Calculated properties

G0W0@ωB97X-D3(BJ)//ωB97X-D3(BJ) predicts that gaseous CH2=CF (name: 1-fluorovinyl radical) (remark: not checked against measurements) has a binding energy of occupied level 7, counted from the highest, with levels of like energy grouped of 17.4 eV, a binding energy of occupied level 8, counted from the highest, with levels of like energy grouped of 17.5 eV, a binding energy of occupied level 9, counted from the highest, with levels of like energy grouped of 18.1 eV, a binding energy of occupied level 10, counted from the highest, with levels of like energy grouped of 20.9 eV, a binding energy of occupied level 11, counted from the highest, with levels of like energy grouped of 25.1 eV and a binding energy of occupied level 12, counted from the highest, with levels of like energy grouped of 39.3 eV.